monoclinic Na2Cu4S3 [C2/m, monoclinic], neutral copper antisite on the sodium site (13-fold site), simulation box of 36 atoms; DFT-r2SCAN; average displacement of first-nearest-neighbor atoms away from the defect site: -0.036 Å; maximum host-atom displacement: 0.167 Å
cubic Co3NiSi8 [Pm-3m, cubic], neutral silicon-site vacancy, simulation box of 24 atoms; DFT-r2SCAN; average displacement of first-nearest-neighbor atoms away from the defect site: -0.009 Å; maximum host-atom displacement: 0.028 Å
trigonal ordered Sn0.5Si0.5C [P3m1, trigonal], neutral carbon-site vacancy (site 5 of 6), simulation box of 36 atoms; DFT-PBEsol; average displacement of first-nearest-neighbor atoms away from the defect site: -0.008 Å; maximum host-atom displacement: 0.431 Å
tetragonal ordered In0.5Al0.5N [I-42d, tetragonal], neutral aluminum antisite on the indium site, simulation box of 32 atoms; DFT-PBEsol; average displacement of first-nearest-neighbor atoms away from the defect site: -0.191 Å; maximum host-atom displacement: 0.194 Å
trigonal ordered Hf0.5Ti0.5Se2 [P-3m1, trigonal], neutral hafnium-site vacancy, simulation box of 24 atoms; PBE+D3(BJ); average displacement of first-nearest-neighbor atoms away from the defect site: -0.040 Å; maximum host-atom displacement: 0.045 Å
trigonal ordered ZnS0.5Se0.5 [P3m1, trigonal], neutral zinc-site vacancy (next to 1 S and 3 Se), simulation box of 36 atoms; DFT-PBEsol; average displacement of first-nearest-neighbor atoms away from the defect site: -0.162 Å; maximum host-atom displacement: 0.192 Å
spinel trinickel tetrasulfide, neutral sulfur-site vacancy, simulation box of 28 atoms; DFT-PBEsol; average displacement of first-nearest-neighbor atoms away from the defect site: 0.169 Å; maximum host-atom displacement: 0.445 Å
RhPd2 [P-3m1], neutral Rh-on-Pd antisite, 27-atom cell; DFT-r2SCAN; average displacement of first-nearest-neighbor atoms away from the defect site: -0.017 Å; maximum host-atom displacement: 0.033 Å